Compound & Case & Method & Remark & Reaction energy with the products still adsorbed, referenced to the separated reactants [eV] & Overall energy change of reaction from isolated reactants to isolated products [eV] \\
\hline
Ru(0001) (clean surface) & reaction [C6H17N2Si]* + CoCp(CO)2 → [C6H17N2Si]Co(C5H5)(CO)* + CO (CoCp(CO)2 = dicarbonyl(cyclopentadienyl)cobalt) at a full inhibitor layer of bis(dimethylamino)dimethylsilane (bound by SiMe2(NMe2)2 → SiC6H17N2* + ½ H2; 1.9 per nm²), 1.57 nm² cell & rev-vdW-DF2//r2SCAN+rVV10 & not checked against measurements & 1.23 & 1.49 \\